{"formula": "C5H4O2S3", "sg": "P2_1/c", "xc": "r2SCAN+rVV10", "electron band mass [m0]": 3.60}
{"formula": "RbSmGeS4", "sg": "P2_1/m", "xc": "r2SCAN+rVV10", "electron band mass [m0]": 0.86}
{"formula": "HoPSe2S2", "sg": "P-1", "xc": "r2SCAN+rVV10", "electron band mass [m0]": 0.93}
{"formula": "cuspidine-type Sr4Si2O7F2", "xc": "r2SCAN meta-GGA", "electron band mass [m0]": 0.52}
{"formula": "LiScVO4", "sg": "Imma", "xc": "r2SCAN+U", "electron band mass [m0]": 1.70}
{"formula": "BaAgScSe3", "sg": "Pnma", "xc": "r2SCAN+rVV10", "electron band mass [m0]": 0.87}
{"formula": "chalcopyrite lithium indium telluride", "xc": "r2SCAN+rVV10", "electron band mass [m0]": 0.28}
{"formula": "AgTiMoO6", "sg": "P1", "xc": "r2SCAN meta-GGA", "electron band mass [m0]": 2.90}
{"formula": "CsMgTiI6", "sg": "C2", "xc": "r2SCAN+U+rVV10", "electron band mass [m0]": 7.30}
{"formula": "TlZrTaO6", "sg": "P4_2nm", "xc": "r2SCAN meta-GGA", "electron band mass [m0]": 0.86}
{"formula": "Cs2VPoSe2", "sg": "C2/m", "xc": "r2SCAN+rVV10", "electron band mass [m0]": 3.00}
{"formula": "BaLaAuSe2S", "sg": "Cmcm", "xc": "r2SCAN+rVV10", "electron band mass [m0]": 0.85}
{"formula": "RuAs3O9", "sg": "P-1", "xc": "r2SCAN meta-GGA", "electron band mass [m0]": 18.00}
{"formula": "Ba2GeTe2S2", "sg": "P2_1/m", "xc": "r2SCAN+rVV10", "electron band mass [m0]": 0.51}
{"formula": "Sr6ZnTc2O12", "sg": "C2/m", "xc": "r2SCAN meta-GGA", "electron band mass [m0]": 2.00}
{"formula": "C16H12", "sg": "P21/c", "xc": "r2SCAN+rVV10", "electron band mass [m0]": 4.50}